Computed values

V_O–2H complex near the a-SiO2/a-InGaZnO4 interface in model 2, 0.4 angstroms inside the SiO2 (amorphous) from interface 1 / HSE06 (remark: one site in one model; includes a wider rearrangement of the stack; the passivant doesn't stay bonded at the defect; an unsure charge correction; its depth differs with its charge; not checked against measurements) / total energy gain from adding 2 free H atoms, with the Fermi level at the top of the valence band of amorphous InGaZnO4 10.65 eV / binding energy of 2 H relative to free atoms (positive = bound), with the Fermi level at midgap of amorphous InGaZnO4 8.02 eV
near-interfacial V_O defect containing 2 added H atoms, a-HfO2 on a-InGaZn4O7, 1.0 angstroms inside the HfO2 (amorphous) from interface 1 / HSE06 (remark: one site in one model; not checked against measurements) / passivation energy gain relative to 2 free H atoms (positive = bound), for charge +1 both with and without the added atoms 4.12 eV / passivation energy gain relative to 2 free H atoms (positive = bound), for charge 0 both with and without the added atoms 5.56 eV
near-interfacial V_O defect containing 2 added H atoms, a-Al2O3 on a-InGa3Zn2O8, 0.4 angstroms inside the Al2O3 (amorphous) from interface 2 / HISS (remark: one site in one model; includes a wider rearrangement of the stack; a lower structure may be missing; the passivant doesn't stay bonded at the defect; an unsure charge correction; not checked against measurements) / total energy gain from adding 2 free H atoms, with the Fermi level at the top of the valence band of amorphous InGa3Zn2O8 11.45 eV / binding energy of 2 H relative to free atoms (positive = bound), with the Fermi level at midgap of amorphous InGa3Zn2O8 7.64 eV
near-interfacial V_O defect containing 2 added H atoms, a-Al2O3 on a-InGaZnO4, 0.4 angstroms inside the Al2O3 (amorphous) from interface 2 / r²SCAN (remark: one site in one model; not checked against measurements) / passivation energy gain relative to 2 free H atoms (positive = bound), for charge 0 both with and without the added atoms 4.35 eV
near-interfacial V_O defect containing 2 added H atoms, a-HfO2 on a-InGa3Zn2O8, 6.3 angstroms inside the InGa3Zn2O8 (amorphous) from interface 1 / HSE06 (remark: one site in one model; a nearby site is lower; a lower state of another sort isn't counted; a lower structure may be missing; the passivant doesn't stay bonded at the defect; the defect moves or rebonds away from this site; includes a wider rearrangement of the stack; not checked against measurements) / total energy gain from adding 2 free H atoms, with the Fermi level at the top of the valence band of amorphous InGa3Zn2O8 11.27 eV / binding energy of 2 H relative to free atoms (positive = bound), with the Fermi level at midgap of amorphous InGa3Zn2O8 8.41 eV
near-interfacial V_In defect containing 2 added H atoms, a-Al2O3 on a-In3GaZn2O8, 2.3 angstroms inside the In3GaZn2O8 (amorphous) from interface 1 / r²SCAN (remark: one site in one model; not checked against measurements) / passivation energy gain relative to 2 free H atoms (positive = bound), for charge 0 both with and without the added atoms 8.76 eV / binding energy of 2 H relative to free atoms (positive = bound), with the Fermi level at midgap of amorphous In3GaZn2O8 9.31 eV
near-interfacial V_O defect containing 2 added H atoms, m-HfO2(001) on a-SiO2, interface 2, 0.5 Å deep in the monoclinic HfO2 / HSE06 (remark: one site in one model; includes a wider rearrangement of the stack; the passivant doesn't stay bonded at the defect; a nearby site is lower; a lower state of another sort isn't counted; not checked against measurements) / binding energy (positive if bound) relative to 2 free H atoms (Fermi level at the VBM of monoclinic HfO2) 10.24 eV
O vacancy decorated with 2 H atoms close to the a-Al2O3/bixbyite-In2O3(001) interface, 4.7 Å past interface 1 into the bixbyite In2O3 / HSE06 (remark: one site in one model; not checked against measurements) / passivation energy gain relative to 2 free H atoms (positive = bound), for charge +2 both with and without the added atoms 5.05 eV / binding energy (positive if bound) relative to 2 free H atoms (Fermi level at the CBM of bixbyite In2O3) 5.05 eV
near-interfacial V_O defect containing 2 added H atoms, a-Al2O3 on a-InGaZn4O7, 0.2 angstroms inside the InGaZn4O7 (amorphous) from interface 2 / HSE06 (remark: one site in one model; a lower structure may be missing; includes a wider rearrangement of the stack; not checked against measurements) / passivation energy gain relative to 2 free H atoms (positive = bound), for charge +2 both with and without the added atoms 5.84 eV